First-principles data

| compound | space group | system | theory | result |
|---|---|---|---|---|
| A15 V3Au | Pm-3n, cubic | (001) biaxial strain, ε = -1.2% | r2SCAN | strain energy Es 5.646 meV per atom; mean in-plane stress (negative in compression) -5.447 GPa |
| Pb3S2Se | C2/c, monoclinic | (001) biaxial strain, ε = -2.4% | PET-OMat-S (machine-learned potential) | strain energy Es 6.416 meV per atom; mean in-plane stress (negative in compression) -1.551 GPa |
| Sn2Si3Ge5 | R3m, rhombohedral | sheared by +0.75% between the [0001] and [1-100] axes | PBEsol | strain energy Es 0.160 meV per atom; tangential stress 0.284 GPa |
| MgAs2O6 | P-31m, trigonal | uniaxial [11-20] strain of -0.8% | LDA | strain energy Es 0.576 meV per atom; tension-positive uniaxial stress -2.308 GPa |